First-principles data

| compound | space group | case | method | remark | energy relative to the most stable terrace site [eV] |
|---|---|---|---|---|---|
| Cu | Fm-3m, #225 | atomic I adsorbate on the (111)-oriented surface, step adsorption of I on unreconstructed Cu(557), A steps ({100} microfacets), 12.4 Å wide terraces, 1 I per 7.6 Å of step, binding to 2 Cu in the edge row, 2 at the step bottom and 1 in the terrace | r2SCAN+rVV10 on rescaled PBEsol geometries | not checked against measurements | -0.11 |
| Co | Fm-3m, #225 | atomic H adsorbate on the (111)-oriented surface, hcp-hollow adsorption of H midway between close-packed steps (type B, triangular microfacet), 3-fold coordinated by terrace Co, H–H spacing 7.3 Å in the step direction, unreconstructed vicinal (332) with 11.3 Å terraces | r2SCAN+rVV10 on rescaled PBEsol geometries | not checked against measurements | 0.00 |